Computed values

Calculations on Ba3CdRe2O9 in P-3m1 with r²SCAN yield a formation energy of -2.3 eV per atom.
With r²SCAN, we obtain for Cu11Al9 in P2/m a formation energy of -0.2 eV per atom.
With r²SCAN, we obtain for Ag3F5 in C2/m a bulk over shear modulus of 5.22, a longitudinal sound speed of 3.73 km/s, a transverse sound speed of 1.46 km/s, a mean sound speed of 1.65 km/s, a Debye temperature of 200 K and a minimum lattice thermal conductivity of 0.61 W/(m K).
With r²SCAN, we obtain for Ni5CuGa3 in P63/mcm a plasma frequency of 4.22 eV, a rms Fermi velocity of 3.96 ×10⁵ m/s, a resistivity times mean free path of 12.1 ×10⁻¹⁶ Ω m², a lowest plasma frequency of 4.05 eV, a highest plasma frequency of 4.30 eV and a resistivity times mean free path along best axis of 11.9 ×10⁻¹⁶ Ω m².
Calculations on ZnInGaSe2S2 in C2 with r²SCAN yield an electron effective mass of 0.21 electron masses.
Calculations on ErCuSb2 in P4/nmm with r²SCAN yield a permittivity at 633 nm (ε1) of 5.4 and a permittivity at 633 nm (ε2) of 17.
With r²SCAN, we obtain for FeNi5Al4 in P4/mmm a volume of 12 Å³ per atom.
With r²SCAN, we obtain for Zr2AuGa2 in P4/mbm a mean Bader basin volume (Zr) of 15.7 Å³, a mean Bader basin volume (Au) of 25.4 Å³ and a mean Bader basin volume (Ga) of 17.6 Å³.